1. BaLi2SiTe3Se (Cm): SevenNet-l3i5 (machine-learned potential) softest optical mode frequency at q = 0 (negative if unstable) 38.83 1/cm
2. Cd7S2Se2Te3 (R3m): GGA-PBEsol softest optical mode frequency at q = 0 (negative if unstable) 16.79 1/cm, average lattice thermal conductivity at 300 K 3.177 W/mK, lattice thermal conductivity κ⊥ (normal to c) at 300 K 3.217 W/mK, c-axis lattice thermal conductivity at 300 K 3.097 W/mK, orientation-averaged phonon thermal conductivity at 300 K for isotopically pure material 3.222 W/mK
3. HfZrTi2Ni4Ge4 (Pm): PET-MAD-S 1.6 (machine-learned potential) softest optical mode frequency at q = 0 (negative if unstable) 108.6 1/cm
4. CaCo2Ge2 (I4/mmm), at the lattice parameters of BaCo2Ge2: MACE-MPA-0 (machine-learned potential) softest optical mode frequency at q = 0 (negative if unstable) 41.65 1/cm